Simulation summary

At the r2SCAN level, near-interface regular Ge-Ge bond in GeO$_2$ on Ge(001) (1.1 Å into the Ge from interface 1, total charge 0, reaction: among the atoms of Ge-Ge + NH3, a step that breaks Ge-Ge, Ge-Ge, Ge-N and N-H and forms Ge-H, Ge-N and Ge-H) (remark: one path at one site in one model; a more direct path may be much lower; not checked against measurements) shows a relative energy of the transition state (zero: separated neutral site and NH$_3$ gas molecule) of 2.93 eV.